Computed values

monoclinic La3CoGe (P21/m) / r²SCAN / average volume of lanthanum atoms by Bader partitioning: 26.6 Å³ / average volume of cobalt atoms by Bader partitioning: 21.6 Å³ / average volume of germanium atoms by Bader partitioning: 33.6 Å³
tetragonal FrHgBr2Cl (P4/mmm) / HSE06 / computed E_gap with SO coupling: 0.00 eV
rhombohedral ordered Rb0.5Li0.5SrBr3 (R3) / r2SCAN+rVV10 / first-neighbor distance r(Li–Br): 2.80 Å / first-neighbor distance r(Sr–Br): 2.99 Å / first-neighbor distance r(Rb–Br): 3.26 Å
monoclinic ordered Rb1.5Na0.5AgAs (Pm) / r2SCAN + spin-orbit coupling / SOC-induced valence-band spin splitting: 3 meV / valence-band linear Rashba/Dresselhaus spin-splitting coefficient: 0.07 eV Å / conduction-band spin splitting: 0.00 meV / spin-splitting strength α in the conduction band: 0.19 eV Å
monoclinic Tl2SnCl4F2 (C2/m) / r2SCAN+rVV10 shifted to the HSE06 gap / E_onset (direct absorption, α = 1/μm): 5.02 eV / computed offset of the absorption onset above the band gap: 1.03 eV / E_onset (direct absorption, α = 10/μm): 5.61 eV / direct absorption coefficient at 589 nm: 0.00 per μm / photovoltaic efficiency limit of a 0.5 μm film from direct optical transitions: 0.0 %
trigonal Rb2KIrCl6 (P-3m1) / r2SCAN + spin-orbit coupling / SOC-induced valence-band spin splitting: 0.00 meV / valence-band linear Rashba/Dresselhaus spin-splitting coefficient: 0.00 eV Å / conduction-band spin splitting: 0.00 meV / spin-splitting strength α in the conduction band: 0.00 eV Å
tetragonal Sc2MnGeC (P4/mmm) / r²SCAN / mean atoms-in-molecules (AIM) charge on Sc: 1.61 e / mean atoms-in-molecules (AIM) charge on Mn: 0.61 e / mean atoms-in-molecules (AIM) charge on Ge: -1.75 e / mean atoms-in-molecules (AIM) charge on C: -2.09 e
tetragonal VNi5In (P4/mmm) / r²SCAN / second-order elastic constant C11: 223 GPa / second-order elastic constant C12: 137 GPa / second-order elastic constant C13: 125 GPa / second-order elastic constant C33: 234 GPa / second-order elastic constant C44: 78.6 GPa / second-order elastic constant C66: 117 GPa
monoclinic Mn2PtSe6 (C2/m) / r2SCAN+rVV10 / B/G: 1.88 / longitudinal sound velocity: 3.07 km s⁻¹ / transverse wave speed cT: 1.72 km s⁻¹ / Debye sound velocity vD: 1.91 km s⁻¹ / TD: 203 K / minimum phonon thermal conductivity: 0.46 W/mK
tetragonal SrLa2Au2 (P4/mbm) / r²SCAN / ρλ figure of merit along the worst transport axis: 20.2 ×10⁻¹⁶ Ω m²
Zr3NiRhIrAl3 (P-6) / r²SCAN / average volume of zirconium atoms by Bader partitioning: 13.7 Å³ / average volume of nickel atoms by Bader partitioning: 24.8 Å³ / average volume of rhodium atoms by Bader partitioning: 25.7 Å³ / average volume of iridium atoms by Bader partitioning: 28.7 Å³ / average volume of aluminum atoms by Bader partitioning: 10.2 Å³
tetragonal ScMnCoGe2 (I-4m2) / r²SCAN / ε2 at 3 eV excluding the intraband (Drude) term: 12 / ε2 at 5 eV excluding the intraband (Drude) term: 8.8